r2SCAN+U run on Er8WMo7O24 (space group P21/c) finished: volumetric mass density = 8.81 g/cm³, energy above the lowest-energy combination of other phases = 33 meV/atom
DFT (PBEsol) run on Rb3LaIrO6 (space group R-3c) finished: bulk modulus B0 = 45 GPa